With MS2, we obtain for an isolated sheet of LiScI₄ (C2/m) (N = 4 layers) a calculated band gap of 1.94 eV.
With DFT-LDA, we obtain for the (100) facet of Mg₂Sn₂GeO₈ (C2/m) (5.0 Å thick) a calculated band gap of 2.80 eV.
With HISS, we obtain for the (010) facet of CaYO₂Cl (C2/m) (5.9 Å thick) a calculated band gap of 5.33 eV.
With HSE06 hybrid DFT, we obtain for SnLa₂PbO₆ (R3) a calculated band gap of 3.86 eV.
With MVS, we obtain for the (100) facet of LiSrBi (P4/nmm) (12.0 Å thick) a calculated band gap of 1.25 eV.
With HSE06 hybrid DFT, we obtain for SrReO₃ (C2/m) a calculated band gap of 1.80 eV.
With TASK, we obtain for Na₂NiSe₂ (Cmc2₁) a calculated band gap of 0.91 eV.
With r2SCAN meta-GGA, we obtain for HfLiAu3Hg (Cm) a calculated band gap of 0.00 eV.